DFT results

With MACE-MPA-0 (machine-learned potential), we obtain for the strontium copper oxide SrCu₂O₃ (space group #65) (+3% [001] uniaxial strain) an energy relative to the unstrained cell of 3.354 meV/atom and a uniaxial stress, positive in tension of 2.490 GPa.
Calculations on ordered Cs₀.₅Na₀.₅Br (space group #129) (+0.75% (001) biaxial strain) with PET-OMAD-S (machine-learned potential) yield an energy relative to the unstrained cell of 0.415 meV/atom and a mean in-plane stress, positive in tension of 0.235 GPa.